Computed values

[r2SCAN+rVV10] ScF₃(100), fivefold site, reaction Sc(tfac)* + 2 F* → Sc vacancy + ScF2(tfac)(g) (tfac = trifluoroacetylacetonate) at a top Sc atom (originally bonded to 5 F), 1.62 nm² surface cell (remark: not checked against measurements; includes a rearrangement of the surface; the vacancy's form may be peculiar to r2SCAN+rVV10): desorption energy (E_des) of the etch product = 5.69 eV
[r2SCAN+rVV10] bare W(110), band of the C-H stretch of CH bonded to two C and W (mixed with the C-H stretch of CH bonded to two C and two W; 2 modes per cell) at the reacting site after the step RuCp2 → Ru(C5H5)* + C5H5*, 1.1 nm² cell (remark: such values missed their lab check in r2SCAN+rVV10; the product may have lower forms): harmonic vibrational frequency (intensity-weighted average) = 3149 1/cm, anharmonic wavenumber estimated from a Morse potential = 3015 1/cm, harmonic frequency with H replaced by D = 2324 1/cm
[r2SCAN] amorphous mixed oxide of indium, gallium and zinc in the atomic proportions 1:3:6, Zn atom (with a share of the trapped electrons; neighbours O at 2.00, 2.02 and 2.05 Å; nearest metal Zn at 2.53 Å; 1.69 Å from the defect) at an O vacancy (charge 0; the missing O was bonded to 1 Ga and 3 Zn; nearest metals Zn at 1.7 Å, Zn at 1.7 Å, Zn at 1.9 Å, Ga at 2.1 Å and Ga at 3.3 Å) (remark: such values missed their lab check; a learned potential made the glass): ⁶⁷Zn NQCC (C_Q) = -12.9 MHz, EFG asymmetry parameter η = 0.66
[ωB97X-D3(BJ)] gaseous BCl2(hfac), name: dichloro(hexafluoroacetylacetonato)borane: O–B–O valence angle = 107 degrees
[PBE0-D3(BJ)/SMD//B3LYP-D4] aqueous H₃O⁺ attack on the Si-O bond of the Si(CH₂CH₂CF₃)(CH₃)₂-OSiH₃ cluster (silylated oxide or low-k film model) by acid hydrolysis, explicit solvation by 3 further H2O, 1 mol dm⁻³ etchant, by an associative mechanism (remark: this method missed its lab check; probably too high, as the hydronium must stay beside the bond): ΔG(separated reactants → reactant complex) at 25 °C = 35.1 kJ mol⁻¹, activation free energy ΔG‡ from the isolated reactants to TS1 at 25 °C (H transfer with formation of the Si-O bond) = 102.1 kJ mol⁻¹, relative Gibbs energy of the intermediate adduct (25 °C, separated reactants taken as zero) = 101.7 kJ mol⁻¹, Gibbs free energy of the product complex relative to the separated reactants at 25 °C = 46.2 kJ mol⁻¹
[one-shot HSE06 on r2SCAN+rVV10 orbitals and geometries] Pca2_1 Hf₀.₅Zr₀.₅O₂ (001) slab in vacuum (6 cation layers), polar axis c, Hf and Zr in alternate planes, 1×2 cell, with 2 × (OH⁻ added on the positive face and H⁺ added on the negative face), doped with 1 Ce for Hf per 53 Å² cell, dopants in the outermost cation layer at the polarization's negative face (remark: the same calculation in r2SCAN+rVV10 missed its lab check): Ce segregation energy from the middle of the slab, negative values favourable = -0.886 eV per Ce
[r2SCAN+rVV10//rev-vdW-DF2] reaction Ti(CH3)2Cp2* → Ti(cyclo[CCHCHCHCH])(CH3)2(Cp)* + H* on Si-terminated C54-TiSi2(111) precovered with 13.2 H per nm², surface cell area 1.82 nm² (remark: the same calculation in rev-vdW-DF2 missed its lab check on clean surfaces' barriers; the layer has a lower arrangement that the search missed; the surface itself rearranges; counts from the reactant's rearranged layer; the top may be too high, as its layer is in a higher form than the reactant's; the search may have missed a lower arrangement of the layer; may include a further rebuilding of the surface): apparent activation energy relative to the gas-phase reactant = 1.10 eV, ΔΔE_TS (covered − clean, each vs. gas phase) = 0.70 eV
[r2SCAN molecular dynamics] Cu(100), with half a layer of Cl in fourfold hollows (c(2×2)), recoil ejection of Cu from the surface, kick along the outward normal to the Cu atom, which has 8 Cu-Cu and 2 Cu-Cl bonds to the surface and lies 1.66 Å below the highest atom, 1.01 nm² cell at 0 K, one trajectory after a recoil of 6.634 eV, the departing fragment being the kicked atoms with any ligands that hung on them, less any that have broken away: M_frag (atomic spheres) at 13.2 fs = 0.00 Bohr magnetons, M_frag (atomic spheres) at 24.2 fs = 0.00 Bohr magnetons, M_frag (atomic spheres) at 38.9 fs = 0.00 Bohr magnetons, M_frag (atomic spheres) at 51.82 fs = 0.00 Bohr magnetons, M_frag (atomic spheres) at 68.02 fs = 0.00 Bohr magnetons, M_frag (atomic spheres) at 85.64 fs = 0.00 Bohr magnetons
[r2SCAN] single O atom inserted into amorphous W₄N, single cell, lowest-energy site, W neighbors at 2.07, 2.11, 2.11 and 2.23 Å (remark: a most stable site has a host atom moved to another place, and a lower one may have been missed; a learned potential made the glass): partial charge on oxygen from Bader analysis = -1.20 e, partial atomic volume Ω_O (rough estimate) = 8.9 Å³, max. host atom displacement (N moves most) = 2.82 angstrom
[PBEsol] (101)-oriented alpha-cristobalite SiO₂ with 4.9 Q3 Si-OH surface sites per nm², band of the C-C stretch of CH bonded to two C and Hf (the higher in wavenumber of 2 such; 2 modes per cell) at the reacting site before the step O-Hf(C5H5)(NMe2)(OH)* + H2O → O-Hf(C5H5)(OH)2* + HNMe2 (earlier: HfCp(NMe2)3 binds at O-H and loses NMe2 as HNMe2, then H2O replaces the grafted group's NMe2 with OH, releasing HNMe2), cell area 1.6 nm² (remark: such values missed their lab check in r2SCAN+rVV10): harmonic vibrational frequency (intensity-weighted average) = 1374 1/cm
[PBEsol on HSE06 geometries] SiO₂ film on the Si(110) substrate, interstitial O (charge 0; 7.9 Å into the Si from the interface; nearest its centre are O at 0.0 Å, Si at 1.6 Å and Si at 1.6 Å) in a stack (remark: atoms' shifts narrowly missed their lab check; one small model of the interface): mean defect-induced chemical shift of the silicon 2p binding energy (initial state, 2 atoms at 1.6 Å from the defect centre) = 0.22 eV, initial-state contribution to the defect-induced Si 2p binding-energy shift of an atom 2.9 Å from the defect's center = -0.17 eV, mean defect-induced chemical shift of the silicon 2p binding energy (initial state, 2 atoms at 3.0 Å from the defect centre) = -0.17 eV, mean defect-induced chemical shift of the silicon 2p binding energy (initial state, 2 atoms at 3.2 Å from the defect centre) = -0.14 eV, initial-state contribution to the defect-induced Si 2p binding-energy shift of an atom 3.3 Å from the defect's center = -0.12 eV, mean defect-induced chemical shift of the silicon 2p binding energy (initial state, 4 atoms at 3.7 Å from the defect centre) = 0.06 eV
[LAK with a full core hole on r2SCAN geometries] a-In-Ga-O (cation ratio In:Ga = 2:1), O atom (neighbours Ga at 2.07 Å (which has 5 O), In at 2.15 Å (6 O), In at 2.23 Å (5 O), In at 2.30 Å (6 O)), sample 5, generated by quenching, no defect introduced, smeared by 1 eV, energy axis anchored to the peak position measured for ZnO (remark: such values missed their lab check; a learned potential made the glass): rising-edge energy at 0.25 Mb in the O K-edge absorption spectrum = 531.82 eV, normalized first moment of the O K-edge XAS spectrum over 528–548 eV = 538.16 eV, energy position of peak 1 of 2 in the O K-edge X-ray absorption near-edge structure = 533.9 eV, energy of the 2nd of 2 peaks in the O K-edge XANES = 539.4 eV
[rev-vdW-DF2] solid Cu4Ni2(dmae)4(acac)2(OH)2Cl4, molecular solid, P21/c, 2 f.u. per primitive cell (remark: the crystal's electronic state is unsure): mean bond length ⟨d(Cu–Cl)⟩ = 2.251 angstrom, mean bond length ⟨d(Ni–O)⟩ = 2.038 angstrom, mean bond length ⟨d(Cu–N)⟩ = 2.039 angstrom, mean bond length ⟨d(Cu–O)⟩ = 2.071 angstrom, mean bridged Cu···Cu interatomic distance = 2.912 angstrom, min. intermol. Cl-H dist. = 2.64 angstrom
[transition-state theory on RPBE] single vanadium atom on the (111) face of nickel (remark: the same calculation in r2SCAN+rVV10 missed its lab check on barriers; functionals disagree on its spin): hopping rate per path in the easiest direction at 25 °C = 1.3e+11 s⁻¹
[r2SCAN] Br/Si(100) at a coverage of 3.4 nm⁻² (substrate initially bare with p(2×2) buckled dimers), recoil ejection of SiBr from the surface, SiBr with 3 Si-Si bonds to the surface given a translational kick straight out along the normal, its Si starting 2.08 Å under the highest atom, in a 1.18 nm² cell at 0 K (remark: this method missed its lab check on differences between elements' cohesive energies): energy required to fully detach neutral SiBr without re-optimisation of either fragment = 6.13 eV
[RPBE on r2SCAN geometries] WN (tungsten mononitride) [Pm3̄m], Cr incorporated on the W sublattice (Cr_W): magnetic moment on the Cr atom = 1.14 Bohr magnetons
[transition-state theory on r2SCAN+rVV10] single manganese atom on the (0001) face of zinc (remark: this method missed its lab check on barriers; functionals disagree on its spin; only a scale, as the barrier is under 3 kT): hopping rate per path in the easiest direction at 25 °C = 9.2e+11 s⁻¹, hopping rate per path in the easiest direction at 100 °C = 1e+12 s⁻¹, hopping rate per path in the easiest direction at 250 °C = 1.2e+12 s⁻¹, hopping rate per path in the easiest direction at 400 °C = 1.2e+12 s⁻¹
[HSE06] HfO₂ (hafnium(IV) oxide) [Pca2₁], pair made of Sc incorporated on the Hf sublattice and Zr incorporated on the Hf sublattice (Sc_Hf–Zr_Hf), charge 0, spin 1/2, about C1 symmetry, nucleus: O with 3 Hf at 2.04 to 2.16 Å, 2.74 Å from the atom with the most spin (remark: the electron may be partly the host's own): ¹⁷O isotropic hyperfine coupling constant = -5.24 MHz, anisotropic ¹⁷O hyperfine coupling constant b (A∥ = a + 2b) = -4.84 MHz, ¹⁷O C_Q = 2.37 MHz, EFG asymmetry parameter η = 0.68, spin-up minus spin-down electron count in the atom's Voronoi cell = 0.025 electrons, s-orbital spin population in the atom's PAW sphere = 0.001 electrons
[ωB97X-D3(BJ)] the gas-phase protolysis Ti(CH3)(NH2)Cp2 + NH3 → Ti(NH2)2Cp2 + CH4: ΔS_rxn at 298 K and 1 bar = 0.7 J/(mol K), zero-point energy correction to the reaction enthalpy = -3.2 kJ mol⁻¹
[r2SCAN] Ir (iridium) [Fm3̄m], chlorine-oxygen complex with each atom occupying its own iridium vacancy in an off-centre position, 108-atom supercell, d(Cl–O) = 2.23 Å, site separation 2.72 Å, no common host neighbours, Cl coordinated by 4 Ir, O by 2 Ir: change in total relaxation volume on association of the two defects = -0.5 Å³, greatest distance moved by a host atom = 0.12 angstrom, q_Bader(Cl) = -0.22 e, shortest chlorine-iridium distance = 2.37 angstrom, distance of the chlorine atom from its nominal lattice position = 0.64 angstrom, q_Bader(O) = -0.77 e
[HSEsol] cubic diindium trioxide, pair made of Zn incorporated on the In sublattice and a H interstitial defect (Zn_In–Hᵢ), most stable configuration of each charge state (remark: not checked against measurements): algebraically smallest eigenvalue of P_ij, the elastic dipole tensor, in the 0 charge state (positive if the crystal expands) = -4.6 eV, median of the three elastic dipole tensor eigenvalues for the defect with charge 0 (positive when the crystal tends to expand) = -2.4 eV, elastic dipole tensor, max. principal value (q = 0, > 0 for expansion) = 1.1 eV
[r2SCAN+rVV10//rev-vdW-DF2] N₂H₄(ads) → NH₂NH(ads) + H(ads) on acetylacetonate-covered Ru(101̄5) (1.8 ligands/nm²), 1.69 nm² cell, acac: acetylacetonate (remark: the same calculation in rev-vdW-DF2 missed its lab check on clean surfaces' barriers): activation energy from the adsorbed reactant = 0.92 eV, activation barrier for the back reaction starting from separately adsorbed products = 1.16 eV
[PBEsol ΔSCF on r2SCAN+rVV10 geometries] hydroxylated α-Al₂O₃(0001) surface with 15.3 bridging OH groups per nm², Ga atom (in C2H5Ga; bonded to C, and to 3 O of the surface) of the adsorbed product of the step O-H* + O-GaEt2* → (O)2GaEt* + C2H6 (earlier: GaEt3 binds at O-H and loses Et as C2H6), coverage 0.73 × 10¹⁴ cm⁻² (remark: not checked against measurements; the product may have lower forms): Ga 2p3/2 CLS relative to gas-phase GaEt3 reference (Ga bonded to 3 C) = -1.80 eV
[LAK on r2SCAN geometries] a-In-Ga-O (cation ratio In:Ga = 1:2), O atom (bonded to 1 In and 2 Ga; 3.80 Å from the defect) at an O vacancy (charge 0; the missing O was bonded to 2 In and 1 Ga; nearest metals Ga at 1.6 Å, In at 1.7 Å, In at 2.7 Å, In at 2.9 Å and Ga at 3.4 Å) (remark: such values missed their lab check; a learned potential made the glass): ¹⁷O quadrupole coupling constant (C_Q) = 4.67 MHz